{"compound": "aqueous [RuO(NH3)(H2O)4]²⁺", "system": "octahedral, triplet", "method": "ωB97M-V/SMD//B3LYP-D4 with no outer waters", "Ru–NH3 Wiberg bond index": 0.49, "Ru–oxo Wiberg bond index": 1.67, "lowest Ru–O(H2O) WBI": 0.20, "greatest Ru–O_w Wiberg index among the water ligands": 0.34}